Simulation summary

According to HSE06, tricalcium tungstate (Ca3WO6) [R-3, no. 148] has a heat of formation of -2.87 eV/atom. In the lab, Ca3WO6 (P21/c) shows a formation enthalpy of -2933 kJ/mol (298 K).
At the HSEsol level, Ca2PdH4 [Pnma, no. 62] shows a theoretical band gap of 2.43 eV.
According to r2SCAN+U, BaMn2O4 [P2_1/m, no. 11] has a fraction of the positive contribution to thermal expansion canceled by modes with negative Grüneisen parameters at 300 K (r2SCAN+U) of 0.00 %, an average linear thermal expansivity at T = 300 K from a full QHA calculation with r2SCAN+U of 14.4 ppm/K and a thermoelastic relaxation strength ΔTE (r2SCAN+U, T = 300 K) of 17.23 parts per thousand.
According to r2SCAN, Ni4SiB [P2_1/m, no. 11] has a rigidity modulus of 70 GPa and an elastic modulus (E) of 191 GPa.
According to ensemble Monte Carlo (on r2SCAN's valleys corrected by HSE06, with an input set by hand), CaHg2Se2S [Cmc21] (bands: hse06, direction: fastest, kelvin: 300, field: 100, length: 50, mass: 0.097) (remark: with an input chosen by hand) has an average electron transit velocity for the first 50 nm traveled in a 100 kV/cm field of 3.34 10⁷ cm/s and a Monte Carlo electron mobility along the field of 610 cm²/(V s).
According to DD-r2SCANH with spin-orbit coupling, Cu2MgSiTe4 [I-42m, no. 121] has a minimum direct energy gap less the fundamental gap with the dielectric-dependent hybrid DD-r²SCANH of 0.08 eV.
At the r2SCAN level, a (130)-oriented surface of ZrMoO5 [C2/c, no. 15] shows a surface energy of 0.57 J/m².
At the Boltzmann equation in the hybrid HSE06 level, calcite-type nickelous carbonate (temperature: 300) (remark: without scattering by spins) shows a Tr(κph)/3 at 300 K at the HSE06 level of 11.94 W m-1 K-1, a κL along the lowest-κ direction at 300 K (HSE06, BTE) of 11.92 W m-1 K-1 and a ratio of κL along the most conductive direction to that along the least conductive at 300 K (Boltzmann transport, HSE06) of 1.00.
According to r2SCAN, Rb2Au3Sb4 [C2/m, no. 12] has a volumetric mass density of 6.78 g/cm³, a formation energy with respect to competing phases of 170 meV atom⁻¹, a cohesive energy of the solid of 2.64 eV/atom and a DOS at the Fermi level of 0.26 per eV per atom.
At the HSE06 level, Sn2Te3 [R-3, no. 148] shows a theoretical band gap of 0.39 eV.
According to r2SCAN, SrLaCuS3 [Pnma] has a maximum directional lattice thermal conductivity at 300 K from the Boltzmann transport equation with r2SCAN of 2.78 W m-1 K-1.
According to r2SCAN, Zr6CN2 [P-31m, no. 162] has a volumetric mass density of 6.50 g/cm³, a formation energy with respect to competing phases of 41 meV atom⁻¹, a cohesive energy of the solid of 6.84 eV/atom and a DOS at the Fermi level of 0.50 per eV per atom.
At the r2SCAN+rVV10 level, stannite Cu2HgGeTe4 [I-42m, no. 121] shows a phonon mean free path at 50% cumulative lattice thermal conductivity at 300 K (BTE, r2SCAN) of 77.2 nm and a four-phonon scattering rate of heat-carrying phonons normalized to their total rate at 300 K (Boltzmann equation, r2SCAN functional) of 22.0 %.
At the strained cells' stresses (r2SCAN) level, NaZn2GaTe4 [I-42m, no. 121] shows an input longitudinal modulus for the AMSET calculation of 54 GPa.
At the HSE06 level, Ba4Zr3TiO12 [P4/mmm, no. 123] shows a volumetric mass density of 6.20 g/cm³ and a formation energy with respect to competing phases of 13 meV atom⁻¹.
At the Boltzmann equation in r2SCAN level, ZrCuSiAs-type LaZnAsO (temperature: 300) shows a directionally averaged lattice thermal conductivity κL at 300 K from the r2SCAN phonon BTE of 6.12 W m-1 K-1, a κ_lat along the lowest-conductivity axis (T = 300 K, BTE, r²SCAN) of 3.14 W m-1 K-1, a r2SCAN Boltzmann-transport lattice thermal conductivity anisotropy (highest/lowest direction) at 300 K of 2.42, a r2SCAN average phonon linewidth-to-frequency ratio at 300 K of 2.0 % and a relative coherence contribution to the lattice thermal conductivity at 300 K (BTE, r2SCAN) of 2.51 %.